We ran LDA on ScInO2Se (P2/m) and found that its atomic volume is 16.0 Å3/atom.

We ran PBE on Sn2CSiO8 (C2) (under biaxial strain of +2% in the (100) plane) and found that its maximum distance from Sn to its first-shell neighbors is 2.017 angstrom and its strain perpendicular to the (100) plane is -1.667 %.

When ordered MoS0.25Se0.75Te (P3m1) (under biaxial strain of +0.8% in the (0001) plane) is calculated with PBE+D3(BJ), the E(ε) − E(0) is 1.374 meV per atom and the average of the two in-plane principal stresses (tension taken as positive) is 1.471 GPa.

When Sc2Cr5B2C2 (Pbam) is calculated with PBE, the atomic volume is 10.3 Å3/atom.